Simulation summary

KMgP [P4/nmm, #129], holes in the valence band; HSE06 with spin–orbit coupling; Seebeck coefficient α for a doping density of 1e+18/cm³ at 600 K: 728 μV/K; Seebeck coefficient α for a doping density of 1e+19/cm³ at 600 K: 530 μV/K; Seebeck coefficient α for a doping density of 1e+20/cm³ at 600 K: 334 μV/K; Seebeck coefficient α for a doping density of 1e+21/cm³ at 600 K: 150 μV/K
MnGa₂TeSe₃ [P1, #1], temp. 300 K; r2SCAN+rVV10; phonon thermal conductivity in the a direction inside one 100 nm grain: 2.5 W m⁻¹ K⁻¹; lattice thermal conductivity along the b axis within a single 100 nm grain: 2.6 W m⁻¹ K⁻¹; lattice contribution to the thermal conductivity along c within one grain of size 100 nm: 3.4 W m⁻¹ K⁻¹
BiSb₃Te₆ [Cm, #8]; r2SCAN+rVV10 and r2SCAN (remark: signs depend on the cell's orientation); piezoelectric polarisation per unit strain, e11: -0.08 C/m²; piezoelectric polarisation per unit strain, e12: 0.02 C/m²; piezoelectric polarisation per unit strain, e13: -0.05 C/m²; piezoelectric polarisation per unit strain, e15: 0.02 C/m²; piezoelectric polarisation per unit strain, e24: -0.27 C/m²; piezoelectric polarisation per unit strain, e26: -0.17 C/m²
RhSbSe4 [C2/m]; r2SCAN+rVV10 and r2SCAN; strongest IR peak position: 160 cm^-1; integrated molar absorption coefficient of the strongest IR band: 213 km/mol; total integrated IR intensity: 768 km/mol; highest LO frequency of the IR-active modes: 262 cm^-1
In₂Se₃ [Imm2, #44]; HSE06 with spin–orbit coupling; equilibrium electron-hole pair density of the undoped crystal at 600 K: 4.7e+14 per cm³; equilibrium electron-hole pair density of the undoped crystal at 900 K: 3.4e+16 per cm³
rock-salt ErSb [Fm3̄m, #225], conduction electrons; r2SCAN with spin–orbit coupling (remark: The undoped crystal's own electrons and holes change the coefficient by 10 μV/K or more up to 10²⁰ per cm³ at 300 K, up to 10²¹ at 600 K and up to 10²¹ at 900 K, and the second set's often at heavier doping and lower temperature too. Those values hang on the overlap, and on giving electrons and holes the same relaxation time. r2SCAN can close a real gap. In the DFT code and without spin-orbit coupling, HSE06 gives these bands no gap); Seebeck coefficient α for a doping density of 1e+18/cm³ at room temperature: -7 μV/K; Seebeck coefficient α for a doping density of 1e+19/cm³ at room temperature: -7 μV/K; Seebeck coefficient α for a doping density of 1e+20/cm³ at room temperature: -7 μV/K; Seebeck coefficient α for a doping density of 1e+21/cm³ at room temperature: -10 μV/K
AgCuScF₆ [C2/c, #15]; HSE06; optical permittivity ε_opt: 2.31; refractive index (RI): 1.52; optical birefringence: 0.067; reflectance in the transparent region below the gap: 0.043; optical polarizability: 9.39 Å³ per formula unit
RbFeS2 [C2/c]; r2SCAN+rVV10; rms vibrational amplitude of rubidium along a single axis at T = 0 K: 0.055 Å; rms vibrational amplitude of iron along a single axis at T = 0 K: 0.047 Å; rms vibrational amplitude of sulfur along a single axis at T = 0 K: 0.059 Å
MgV₂O₆ [C2/m, #12]; r2SCAN; magnesium phonon band centre: 259 cm^-1; vanadium phonon band centre: 398 cm^-1; oxygen phonon band centre: 446 cm^-1
KMn(CO₃)F [P6̄c2, #188]; r2SCAN+U and HSE06; single-crystal elastic constant C11: 79.0 GPa; single-crystal elastic constant C12: 39.1 GPa; single-crystal elastic constant C13: 32.4 GPa; single-crystal elastic constant C33: 105 GPa; single-crystal elastic constant C44: 16.4 GPa
breathing pyrochlore CuInCr₄Se₈; r2SCAN; αV/3 at 100 K: 5.9 10⁻⁶/K; αV/3 at 200 K: 9.0 10⁻⁶/K; αV/3 at room temperature: 9.8 10⁻⁶/K; αV/3 at 400 K: 10.1 10⁻⁶/K; αV/3 at 500 K: 10.3 10⁻⁶/K; αV/3 at 700 K: 10.4 10⁻⁶/K
B3 BeS; r2SCAN; strongest IR peak position: 564 cm^-1; integrated molar absorption coefficient of the strongest IR band: 1156 km/mol; total integrated IR intensity: 1156 km/mol; highest LO frequency of the IR-active modes: 674 cm^-1